formula  symmetry  experimental value  theory  bulk modulus [GPa]
Al2GaP3  P3m1, trigonal  -  DFT-LDA  89
Zn3F2Br4  I4/mmm  -  PET-MAD-S 1.6 (machine-learned potential)  39
AgAu2Pd  P2/m, monoclinic  -  EAM (force field)  162
Ni3Mg2CaH9  P-3m1, trigonal  -  MACE-MPA-0 (machine-learned potential)  94
Ga2Al3As2Sb3  Cm  -  DFT (PBE)  53
Re2WO9  P-3m1  -  MACE-MPA-0 (machine-learned potential)  215
Cs2Rb2Au7Sn2  R3m  -  PET-OMat-S (machine-learned potential)  32
Hg3Cd3S2Se4  P3m1, trigonal  -  PET-OMat-S (machine-learned potential)  45
ordered GaAs0.25P0.75  P-43m, cubic  -  DFT (PBEsol)  81
Li3GaAlInO6  Cm  -  MACE-MPA-0 (machine-learned potential)  115
PbCsBrCl2 perovskite  P4/mmm, tetragonal  -  DFT-LDA  28
GaInCu2O4  P-3m1, trigonal  -  MACE-MPA-0 (machine-learned potential)  129
VPb2YO6  Amm2, orthorhombic  -  PET-OMat-S (machine-learned potential)  56
Al3Cu4  C2/m, monoclinic  -  PET-OMAD-S (machine-learned potential)  119
AgLiPtH2  C2/c, monoclinic  -  PET-OMat-S (machine-learned potential)  67
Zn2Ge2AsP3  C2, monoclinic  -  SevenNet-l3i5 (machine-learned potential)  69
Cu5Ni2  C2/m, monoclinic  -  MACE-MPA-0 (machine-learned potential)  143
Na2LiSc3N3Cl3  Cm  -  PET-MAD-S 1.6 (machine-learned potential)  64
Li3TlTeSe2  P4/mmm  -  PET-MAD-S 1.6 (machine-learned potential)  33
NiCoFe2  P4/mmm, tetragonal  -  MACE-MPA-0 (machine-learned potential)  181
MgLi7  Im-3m, cubic  -  MEAM (force field)  8
Si-I  -  bulk modulus 98.8 GPa (diamond)  DFT-LDA  93
Sn7Ge3Si2  P3m1  -  GFN1-xTB (tight binding)  57
V4Fe4BiSb3  P-43m  -  SevenNet-0 (machine-learned potential)  113